- Sc4Te3Se (Pm-3m): DFT-PBEsol heat of formation -1.25 eV atom⁻¹
- Co3Si(010) surface (#63), film 11.0 angstroms in thickness: DFT-HSE06 (remark: doubtful: the cells may be in different spin or electronic states, so their differences needn't come from the stated change) D(E) averaged from about 0.2 eV below to about 0.2 eV above EF 0.166 states/eV per atom, degree of spin polarisation around EF 38.75 %, highest spin magnetic moment among all atomic sites 1.875 μ_B
- Pb3TeO4I2 (#38): DFT-HSE06 (remark: doubtful) orientationally averaged effective hole mass (harmonic average) 0.794 mₑ
- Pt5Al(100) surface (#12), film 11.5 angstroms in thickness: r²SCAN+SOC vacuum work function 5.34 eV